Computed values

| Formula | Symmetry | Case | Functional | Remark | Result |
|---|---|---|---|---|---|
| TaWV2C4 | P3m1 | - | PET-OMat-S (machine-learned potential) | - | elastic stiffness coefficient c44 120.6 GPa; Poisson's ratio (Hill) 0.277; v_L (polycrystal) 7.142 km s⁻¹; polycrystalline transverse sound velocity 3.964 km s⁻¹; θ_D from elastic constants 607.0 K |
| cubic SnNb₃ | - | - | DFT-PBEsol | - | DOS within ~0.2 eV of E_F 1.464 states/eV per atom |
| Ni₅Nb | F4̄3m | at 6 GPa | WC | - | DOS within ~0.2 eV of E_F 0.746 states/eV per atom |
| CdCs₂GeS₄ | I4̄ | - | DFT-PBEsol | - | E_form -0.88 eV/atom |
| RhNaS₂ | P3̄m1 | +1% uniaxial strain along [11-20] | DFT-r2SCAN | - | mean strain normal to the load axis -0.281 % |
| ordered K₀.₂₅Na₀.₂₅Li₀.₅BeSb₀.₅P₀.₅ | Cm | - | DFT-r2SCAN | doubtful | static dielectric constant κ 13.2 |
| GeSiS4 | I-4 | - | PET-OMAD-S (machine-learned potential) | - | bulk elastic modulus 27 GPa |
| Al₄LaY | F4̄3m | on the lattice of YScAl4 | DFT-HSE06 | - | DOS within ~0.2 eV of E_F 0.549 states/eV per atom |
| PbZn3Se4 | P-43m | - | r²SCAN+rVV10+SOC | - | V/N 26.1 Å3/atom |
| hexagonal-diamond Ge | P6₃/mmc | - | vdW-DF3-opt2 | - | theoretical E_g 0.00 eV |
| PbZrO₄ | I4̄m2 | - | DFT-PBEsol | - | highest zone-center phonon frequency of the computed cell 726.0 cm-1 |
| PbAgCsF₆ | P312 | - | HSE06+BSE | - | lowest direct exciton binding energy 1.979 eV; energy of the first bright exciton 1.478 eV |